Formula & Space group & System & Method & Ionization energy [eV] \\
\hline
CsN3O4 & Pca21 & (010) surface, ending in Cs over O, O and N, from the bulk band edges & DFT-HSE06 & 6.94 \\
Bi4GeS7 & P-3m1 & (0001) surface, ending in S over Bi, S and Ge, from the bulk band edges & r2SCAN+rVV10 & 6.19 \\
potassium thioarsenate(001) surface & Pnma & terminated by a half-occupied layer of S over 2 K, KS, 2 S, As, As, 2 S, KS, 2 K and 2 S, from the bulk band edges & r2SCAN+rVV10 & 4.73 \\
ordered MgTe0.5Se0.5(101) surface & I-42d & terminated by a half-occupied layer of Te over Mg, from the bulk band edges & r2SCAN+rVV10 & 6.38 \\
silver metasilicate(011) surface & P212121 & terminated by a half-occupied layer of Ag over Ag, from the bulk band edges & DFT-r2SCAN & 5.43 \\
CdCu2GeSe2S2(111) surface & Fmm2 & terminated by a half-occupied layer of Cd over Se, from the bulk band edges & DFT-r2SCAN & 4.69 \\
thortveitite-type scandium disilicate(111) surface & - & terminated by O over ScO, from the bulk band edges & DFT-HSE06 & 8.04 \\
C10H20CaN2O8S2(112) surface & P-1 & terminated by O over H, from the bulk band edges & DFT-HSE06 & 7.74 \\
VSe & P63/mmc & (10-12) surface, ending in Se over 2 V, from the bulk band edges & DFT-r2SCAN & 4.43 \\
GaSr3N3(0001) surface & P63/m & terminated by GaSr3N3 over GaSr3N3, from the bulk band edges & DFT-r2SCAN & 3.63 \\
InGa2AlO6 & C2/c & (100) surface, ending in Ga over O, from the bulk band edges & DFT-HSE06 & 8.59 \\
InScBa2S5(010) surface & Cmc21 & terminated by S over InS, from the bulk band edges & DFT-HSE06 & 6.56 \\